Simulation summary

crystal, case, method, remark, lower limit of log10 of the uptake rate on Cu(111) over that on SiOCH (150 °C), lower limit of log10 of the uptake rate on Cu(111) over that on SiOCH (250 °C), lower limit of log10 of the uptake rate on Cu(111) over that on SiOCH (350 °C), upper limit of log10 of the uptake rate on Cu(111) over that on SiOCH (150 °C), upper limit of log10 of the uptake rate on Cu(111) over that on SiOCH (250 °C), upper limit of log10 of the uptake rate on Cu(111) over that on SiOCH (350 °C)
"bare Cu(111) versus methylated amorphous SiO2 (a model of SiOCH), with 2.8 Si-CH3 and 1.4 OH per nm²", "initial uptake of (ethylcyclopentadienyl)(pyrrolyl)ruthenium after the inhibitor bis(dimethylamino)dimethylsilane (100 Pa; a full layer wherever it stays), precursor at 10 Pa", transition-state theory on rev-vdW-DF2//r²SCAN+rVV10 (no better than guessing on published processes), "this method missed its lab check on sticking probabilities; first steps on ideal surfaces, not a film's selectivity; one patch of a glass that a learned potential made; the limits are for a further step that takes 1 s or no time; the slab may have a lower form; this approach missed its lab check on selectivity; uptake on Cu(111) may be too high; uptake on SiOCH is rough", 8.0, 5.7, 4.5, 17.1, 8.2, 6.5